When AlCaSr (Cmcm, No. 63) is calculated with r2SCAN meta-GGA, the optical reflectivity R at 450 nm is 54 %, the optical reflectivity R at 550 nm is 58 %, the optical reflectivity R at 633 nm is 60 % and the optical reflectivity R at 650 nm is 61 %.
We ran r2SCAN meta-GGA on Cu2RuSc2 (I4/mmm, No. 139) and found that its optical reflectivity R at 450 nm is 42 %, its optical reflectivity R at 550 nm is 50 %, its optical reflectivity R at 633 nm is 49 % and its optical reflectivity R at 650 nm is 49 %.
We ran r2SCAN meta-GGA on Y2ScHf3N6 (C2/m) and found that its optical reflectivity R at 450 nm is 3 %, its optical reflectivity R at 550 nm is 74 %, its optical reflectivity R at 633 nm is 87 % and its optical reflectivity R at 650 nm is 88 %.
When PtTi2As2 (P6_3/mmc, No. 194) is calculated with r2SCAN meta-GGA, the optical reflectivity R at 450 nm is 38 %, the optical reflectivity R at 550 nm is 49 %, the optical reflectivity R at 633 nm is 51 % and the optical reflectivity R at 650 nm is 51 %.
When Sc3Ru2Ge3 (Cmcm) is calculated with r2SCAN meta-GGA, the optical reflectivity R at 450 nm is 45 %, the optical reflectivity R at 550 nm is 45 %, the optical reflectivity R at 633 nm is 43 % and the optical reflectivity R at 650 nm is 44 %.
We ran r2SCAN meta-GGA on Al3CoMg (Pnma, No. 62) and found that its optical reflectivity R at 450 nm is 60 %, its optical reflectivity R at 550 nm is 57 %, its optical reflectivity R at 633 nm is 58 % and its optical reflectivity R at 650 nm is 58 %.
When Sc2NiPt (Fm-3m) is calculated with r2SCAN meta-GGA, the optical reflectivity R at 450 nm is 28 %, the optical reflectivity R at 550 nm is 37 %, the optical reflectivity R at 633 nm is 47 % and the optical reflectivity R at 650 nm is 49 %.
We ran r2SCAN meta-GGA on NaHg (Cmcm) and found that its optical reflectivity R at 450 nm is 29 %, its optical reflectivity R at 550 nm is 69 %, its optical reflectivity R at 633 nm is 82 % and its optical reflectivity R at 650 nm is 83 %.
We ran r2SCAN meta-GGA on Sr4YIn5 (P4/mmm) and found that its optical reflectivity R at 450 nm is 62 %, its optical reflectivity R at 550 nm is 58 %, its optical reflectivity R at 633 nm is 61 % and its optical reflectivity R at 650 nm is 61 %.
We ran r2SCAN meta-GGA on Sc2IrZn16 (R3m) and found that its optical reflectivity R at 450 nm is 54 %, its optical reflectivity R at 550 nm is 55 %, its optical reflectivity R at 633 nm is 56 % and its optical reflectivity R at 650 nm is 56 %.
We ran r2SCAN meta-GGA on Al5Ir6Mg (Immm, No. 71) and found that its optical reflectivity R at 450 nm is 41 %, its optical reflectivity R at 550 nm is 44 %, its optical reflectivity R at 633 nm is 47 % and its optical reflectivity R at 650 nm is 48 %.
We ran r2SCAN meta-GGA on Zn3Au4MgLa2 (P-4m2, No. 115) and found that its optical reflectivity R at 450 nm is 48 %, its optical reflectivity R at 550 nm is 63 %, its optical reflectivity R at 633 nm is 66 % and its optical reflectivity R at 650 nm is 66 %.
We ran r2SCAN meta-GGA on AlPd6Ge (P4/mmm, No. 123) and found that its optical reflectivity R at 450 nm is 65 %, its optical reflectivity R at 550 nm is 67 %, its optical reflectivity R at 633 nm is 61 % and its optical reflectivity R at 650 nm is 61 %.
When RhNi4Y2Si3 (P-4m2, No. 115) is calculated with r2SCAN meta-GGA, the optical reflectivity R at 450 nm is 48 %, the optical reflectivity R at 550 nm is 56 %, the optical reflectivity R at 633 nm is 56 % and the optical reflectivity R at 650 nm is 56 %.
When Zn2Pd5Sb (Fmm2, No. 42) is calculated with r2SCAN meta-GGA, the optical reflectivity R at 450 nm is 53 %, the optical reflectivity R at 550 nm is 56 %, the optical reflectivity R at 633 nm is 61 % and the optical reflectivity R at 650 nm is 62 %.
We ran r2SCAN meta-GGA on InAg3Zr (Cmcm, No. 63) and found that its optical reflectivity R at 450 nm is 46 %, its optical reflectivity R at 550 nm is 51 %, its optical reflectivity R at 633 nm is 52 % and its optical reflectivity R at 650 nm is 52 %.
We ran r2SCAN meta-GGA on Rh2Ni3B2 (C2/m, No. 12) and found that its optical reflectivity R at 450 nm is 51 %, its optical reflectivity R at 550 nm is 58 %, its optical reflectivity R at 633 nm is 62 % and its optical reflectivity R at 650 nm is 62 %.
We ran r2SCAN meta-GGA on Cu2PdY3 (P4/mmm, No. 123) and found that its optical reflectivity R at 450 nm is 30 %, its optical reflectivity R at 550 nm is 43 %, its optical reflectivity R at 633 nm is 53 % and its optical reflectivity R at 650 nm is 57 %.
When Al2CuPdIr2Ti2 (P-4m2, No. 115) is calculated with r2SCAN meta-GGA, the optical reflectivity R at 450 nm is 38 %, the optical reflectivity R at 550 nm is 47 %, the optical reflectivity R at 633 nm is 51 % and the optical reflectivity R at 650 nm is 52 %.
When Sc3YLa3Se8 (R-3m, No. 166) is calculated with r²SCAN+rVV10, the optical reflectivity R at 450 nm is 16 %, the optical reflectivity R at 550 nm is 9 %, the optical reflectivity R at 633 nm is 13 % and the optical reflectivity R at 650 nm is 14 %.
When GaZn2PdBa (P4/mmm, No. 123) is calculated with r2SCAN meta-GGA, the optical reflectivity R at 450 nm is 58 %, the optical reflectivity R at 550 nm is 57 %, the optical reflectivity R at 633 nm is 55 % and the optical reflectivity R at 650 nm is 54 %.
We ran r2SCAN meta-GGA on CaPdSn2 (Cmcm) and found that its optical reflectivity R at 450 nm is 52 %, its optical reflectivity R at 550 nm is 51 %, its optical reflectivity R at 633 nm is 50 % and its optical reflectivity R at 650 nm is 50 %.
When Ga2MnMg (P4/mmm, No. 123) is calculated with r2SCAN meta-GGA, the optical reflectivity R at 450 nm is 60 %, the optical reflectivity R at 550 nm is 62 %, the optical reflectivity R at 633 nm is 65 % and the optical reflectivity R at 650 nm is 65 %.
We ran r2SCAN meta-GGA on Fe7PtN2 (Fm-3m) and found that its optical reflectivity R at 450 nm is 50 %, its optical reflectivity R at 550 nm is 51 %, its optical reflectivity R at 633 nm is 50 % and its optical reflectivity R at 650 nm is 50 %.
When Ba2Ca2Zn (I4/mmm) is calculated with r2SCAN meta-GGA, the optical reflectivity R at 450 nm is 49 %, the optical reflectivity R at 550 nm is 58 %, the optical reflectivity R at 633 nm is 66 % and the optical reflectivity R at 650 nm is 66 %.
When GaMgSr (P4/nmm, No. 129) is calculated with r2SCAN meta-GGA, the optical reflectivity R at 450 nm is 45 %, the optical reflectivity R at 550 nm is 62 %, the optical reflectivity R at 633 nm is 61 % and the optical reflectivity R at 650 nm is 60 %.
When AuAg2Ge (F-43m, No. 216) is calculated with r2SCAN meta-GGA, the optical reflectivity R at 450 nm is 61 %, the optical reflectivity R at 550 nm is 64 %, the optical reflectivity R at 633 nm is 65 % and the optical reflectivity R at 650 nm is 66 %.
We ran r2SCAN meta-GGA on Ti3CAs (Cmcm) and found that its optical reflectivity R at 450 nm is 43 %, its optical reflectivity R at 550 nm is 48 %, its optical reflectivity R at 633 nm is 51 % and its optical reflectivity R at 650 nm is 52 %.
We ran r2SCAN meta-GGA on Zr3Co2AuAl3 (P-62m) and found that its optical reflectivity R at 450 nm is 56 %, its optical reflectivity R at 550 nm is 58 %, its optical reflectivity R at 633 nm is 58 % and its optical reflectivity R at 650 nm is 58 %.
We ran r2SCAN meta-GGA on AuCuHf (P4/mmm, No. 123) and found that its optical reflectivity R at 450 nm is 48 %, its optical reflectivity R at 550 nm is 50 %, its optical reflectivity R at 633 nm is 51 % and its optical reflectivity R at 650 nm is 50 %.
We ran r²SCAN+rVV10 on La4YTe5 (I4/m) and found that its optical reflectivity R at 450 nm is 13 %, its optical reflectivity R at 550 nm is 19 %, its optical reflectivity R at 633 nm is 30 % and its optical reflectivity R at 650 nm is 30 %.
We ran r2SCAN meta-GGA on ZnLa (Cmcm, No. 63) and found that its optical reflectivity R at 450 nm is 64 %, its optical reflectivity R at 550 nm is 66 %, its optical reflectivity R at 633 nm is 67 % and its optical reflectivity R at 650 nm is 67 %.